DFT results

1. ceria (cerium(IV) oxide) [Fm-3m], lanthanum-for-cerium substitution, growth conditions chosen to minimise the dopant's formation energy, chemical potentials of -7.53 eV (La) and -8.97 eV (Ce) referenced to the elements: r²SCAN with HSE06 band edges (remark: not checked against measurements) formation energy with Fermi level at valence band top (charge +1) 0.49 eV
2. orthorhombic antimony(III) selenide [Pnma], chlorine-for-selenium substitution, 4c Wyckoff site, 3-fold coordinated by antimony at 2.76 Å on average, optimal growth conditions for incorporation, chlorine and selenium chemical potentials of -1.49 and -0.48 eV relative to the pure elements: r²SCAN+rVV10 with HSE06 band edges (remark: a lower state may be missing; not checked against measurements) formation energy with Fermi level at valence band top (charge +1) -0.58 eV, formation energy with Fermi level at valence band top (charge -1) 1.83 eV, formation energy with Fermi level in mid gap 0.12 eV
3. stibnite antimony(III) sulfide [Pnma], titanium interstitial defect, at the chemical-potential limit giving the lowest formation energy, Δμ(Ti) = -3.5 eV (elemental reference): r²SCAN+rVV10 with HSE06 band edges (remark: a lower state may be missing; not checked against measurements) formation energy with Fermi level at valence band top (charge +4) -2.02 eV, formation energy with Fermi level at valence band top (charge +3) -1.03 eV, formation energy with Fermi level at valence band top (charge +2) 0.32 eV, formation energy with Fermi level at valence band top (charge +1) 1.28 eV, formation energy with Fermi level at valence band top (charge -1) 3.97 eV, formation energy with Fermi level at valence band top (charge -4) 8.77 eV
4. bixbyite lanthanum(III) oxide, niobium-for-lanthanum substitution, at the 24d position, 6 × O at ⟨d⟩ = 2.45 Å, dopant-favourable limit of the growth conditions (Δμ_Nb = 0 eV, Δμ_La = -2.12 eV, zero = pure element): r²SCAN with HSE06 band edges (remark: not checked against measurements) formation energy with Fermi level at valence band top (charge +2) -5.98 eV, formation energy with Fermi level at valence band top (charge +1) -2.00 eV, formation energy with Fermi level at valence band top (charge 0) 2.09 eV, formation energy with Fermi level at valence band top (charge -1) 6.55 eV, formation energy with Fermi level at valence band top (charge -2) 11.26 eV, formation energy with Fermi level in mid gap -1.05 eV
5. cubic scandium(III) oxide [Ia-3], nickel interstitial defect, chemical potentials referenced to the elemental phases: HSE06 hybrid DFT (remark: a lower state may be missing; a hybrid suits this metal reservoir poorly; not checked against measurements) formation energy with Fermi level at valence band top (charge 0) 3.69 eV
6. cubic cadmium telluride, carbon-for-cadmium substitution, growth conditions chosen to minimise the dopant's formation energy, chemical potentials of 0 eV (C) and -1.03 eV (Cd) referenced to the elements: r²SCAN+rVV10 with HSE06 band edges (remark: not checked against measurements) formation energy with Fermi level at valence band top (charge +2) 4.20 eV, formation energy with Fermi level at valence band top (charge +1) 4.44 eV, formation energy with Fermi level at valence band top (charge 0) 5.00 eV, formation energy with Fermi level at valence band top (charge -1) 6.74 eV, formation energy with Fermi level at valence band top (charge -2) 9.00 eV, formation energy with Fermi level in mid gap 5.00 eV
7. CuAu-ordered Ga0.5Al0.5As [P-4m2], niobium-for-aluminum substitution, atomically ordered alloy, growth limit most favourable to defect formation, niobium and aluminum chemical potentials of -0.86 and -0.52 eV, respectively, measured from the elements: r²SCAN with HSE06 band edges (remark: not checked against measurements) formation energy with Fermi level at valence band top (charge +2) 1.69 eV, formation energy with Fermi level at valence band top (charge +1) 1.81 eV, formation energy with Fermi level at valence band top (charge 0) 2.38 eV, formation energy with Fermi level at valence band top (charge -1) 4.40 eV, formation energy with Fermi level at valence band top (charge -2) 6.86 eV, formation energy with Fermi level in mid gap 2.38 eV
8. 2H-molybdenum diselenide [P63/mmc], calcium-for-molybdenum substitution, growth conditions chosen to minimise the dopant's formation energy, chemical potentials of -4.65 eV (Ca) and -2.27 eV (Mo) referenced to the elements: r²SCAN+rVV10 with HSE06 band edges (remark: not checked against measurements) formation energy with Fermi level at valence band top (charge 0) 4.31 eV, formation energy with Fermi level at valence band top (charge -1) 4.71 eV, formation energy with Fermi level at valence band top (charge -2) 5.60 eV, formation energy with Fermi level in mid gap 4.01 eV
9. Al7BN8 [Cm], gadolinium-for-aluminum substitution, ordered alloy, 4-fold N-coordinated 4b site, mean host bond length 1.90 Å, optimal growth conditions for incorporation on this site, μ(Gd) = -1.4 eV and μ(Al) = -0.98 eV with respect to the elements: r²SCAN with HSE06 band edges (remark: the host itself is unstable; the chemical potentials are unsure; not converged with the cell's size; the guest's 4f shell is frozen; not checked against measurements) formation energy with Fermi level at valence band top (charge +2) 0.78 eV, formation energy with Fermi level at valence band top (charge 0) 2.31 eV, formation energy with Fermi level at valence band top (charge -1) 6.67 eV, formation energy with Fermi level at valence band top (charge -2) 11.53 eV, formation energy with Fermi level at valence band top (charge -3) 17.27 eV, formation energy with Fermi level in mid gap 2.31 eV
10. ordered In0.25Al0.75As [P-43m], zirconium-for-indium substitution, atomically ordered alloy, growth limit most favourable to defect formation, zirconium and indium chemical potentials of -1.89 and 0 eV, respectively, measured from the elements: r²SCAN with HSE06 band edges (remark: not checked against measurements) formation energy with Fermi level at valence band top (charge +1) 1.06 eV, formation energy with Fermi level at valence band top (charge -1) 4.68 eV, formation energy with Fermi level at valence band top (charge -2) 7.32 eV, formation energy with Fermi level in mid gap 2.13 eV
11. LiNbO3-type lithium tantalate, palladium interstitial defect, chemical potentials referenced to the elemental phases: HSE06 hybrid DFT (remark: a lower state may be missing; the guest may have taken a host atom's site; a hybrid suits this metal reservoir poorly; not checked against measurements) formation energy with Fermi level at valence band top (charge 0) 3.93 eV
12. BiSbTe3 [P2/m], interstitial B, an ordered alloy, in the growth that favours it most, with chemical potentials relative to the elements of 0 eV for B: r²SCAN+rVV10 with HSE06 band edges (remark: an unsure finite-size correction; a lower state may be missing; not checked against measurements) formation energy with Fermi level at valence band top (charge +3) 1.35 eV, formation energy with Fermi level at valence band top (charge +2) 1.64 eV, formation energy with Fermi level at valence band top (charge +1) 1.86 eV, formation energy with Fermi level at valence band top (charge -1) 3.34 eV, formation energy with Fermi level in mid gap 2.17 eV